Calculated properties

Calculations on CuAl2-type AgIn<sub>2</sub> with PBE yield a ΔH<sub>f</sub> of -0.03 eV atom⁻¹.
With PET-OMat-S+D3(BJ) (machine-learned potential), we obtain for Ag1 Br3 Cl3 Cs2 In1 (Fmm2, No. 42) a ΔH<sub>f</sub> of -1.54 eV atom⁻¹.